1. the transition state in the aqueous cleavage of the Ga-O bond of Ga(OH)F(H2O)-OGa(OH)2(H2O) (a cluster model of Ga2O3) by acid hydrolysis with H3O⁺, 3 further explicit waters, etchant at 1 mol/L, hydrolysis; at this point: Ga-O breaks: ωB97M-V/SMD//B3LYP-D4 WBI of the Ga–O bond to the leaving group 0.11, q_IAO(central Ga) 1.45 e, net atomic charge of the leaving O from IAO population analysis -0.84 e
2. the intermediate in the aqueous cleavage of the Ga-O bond of Ga(OH)2(H2O)-OZn(OH)(H2O)2 (a cluster model of an oxide of In, Ga, Zn or Sn, such as IGZO or ITO) by H3PO4, 3 further explicit waters, etchant at 1 mol/L, a path on which the metal first binds the new group; at this point: with the bond whole and a new group other than water on the metal: ωB97M-V/SMD//B3LYP-D4 WBI of the Ga–O bond to the leaving group 0.57, q_IAO(central Ga) 1.36 e, net atomic charge of the leaving O from IAO population analysis -0.98 e
3. the first transition state in the aqueous cleavage of the Ga-O bond of GaF2(H2O)-OGa(OH)2(H2O) (a cluster model of Ga2O3) by H3PO4, 3 further explicit waters, etchant at 1 mol/L, a path on which the metal first binds the new group; at this point: Ga-O forms: ωB97M-V/SMD//B3LYP-D4 WBI of the Ga–O bond to the leaving group 0.45, q_IAO(central Ga) 1.41 e, net atomic charge of the leaving O from IAO population analysis -0.81 e, Wiberg bond order (WBO) of the forming gallium–oxygen bond 0.10
4. second TS in the aqueous Ga-O bond-breaking reaction between HF and the Ga(OH)2(H2O)-OGa(OH)2(H2O) cluster model of Ga2O3, 3 further explicit waters, etchant at 1 mol/L, a path on which the metal first binds the new group; at this point: Ga-O breaks: ωB97M-V/SMD//B3LYP-D4 WBI of the Ga–O bond to the leaving group 0.12, q_IAO(central Ga) 1.41 e, net atomic charge of the leaving O from IAO population analysis -0.88 e